compound & space group & case & functional & computed band gap [eV] \\
\hline
IrAg2Zn8 & Immm & (001) surface, 11.3 Å film & HISS & 0.00 \\
Tl$_{3}$In$_{2}$I$_{5}$ & C2/m & (110) surface plane, film thickness 9.2 Å & HISS & 2.94 \\
PtPdCa2O6 & P312 & - & LDA & 1.22 \\
Au$_{5}$Cu$_{4}$ & - & (001) slab, roughly 7 Å in thickness, outermost Au sites occupied by Ag & PBEsol & 0.00 \\